Simulation summary

## alpha-quartz GeO2 (P3121), Y on Ge's site, charge 0, spin 1/2, about C1 symmetry, nucleus: Ge with 4 O at 1.70 to 1.77 Å, 4.03 Å from the atom with the most spin
hybrid DFT (HSE06) results
remark: a lower, rearranged state exists; the isotropic part lacks core polarization
isotropic hyperfine coupling A_iso of the ⁷³Ge nucleus: 1.31 MHz
⁷³Ge dipolar hyperfine constant T (A∥ = a_iso + 2T): -0.07 MHz

## diamond-cubic Ge (Fd-3m), Bi on Ge's site next to a vacancy of Ge, at the measured lattice, charge -2, spin 1/2, about Cs symmetry, nucleus: Ge with 3 Ge at 2.47 to 2.52 Å, with the most spin, mean of 2 alike
DD-PBE0 on HSE06 geometries results
remark: probably depends on the cell's size; sensitive to the k-mesh; the isotropic part lacks core polarization
isotropic hyperfine coupling A_iso of the ⁷³Ge nucleus: -108 MHz
⁷³Ge dipolar hyperfine constant T (A∥ = a_iso + 2T): -5.49 MHz

## zinc-blende SiGe (F-43m, No. 216), Si-site Ta, an ordered alloy, charge 0, spin 1/2, about D2d symmetry, nucleus: Ge with 3 Si at 2.39 to 2.40 Å and 1 Ta at 2.53 Å, 2.53 Å from the atom with the most spin, mean of 4 alike
PBEsol on HSE06 geometries results
remark: the isotropic part lacks core polarization
isotropic hyperfine coupling A_iso of the ⁷³Ge nucleus: 10.7 MHz
⁷³Ge dipolar hyperfine constant T (A∥ = a_iso + 2T): 0.36 MHz